First-principles data

- Pt2MnAl (P4/mmm): DFT-r2SCAN electric field gradient (EFG) Vzz at platinum nuclei -13.3 ×10²¹ V/m², Pt quadrupolar asymmetry parameter ηQ 0.67
- Tl₂CoBr₂F₂ (C2/m): DFT-HSE06 calculated smallest valence-to-conduction band separation at the same k-point 4.02 eV, calculated band gap with SOC 3.87 eV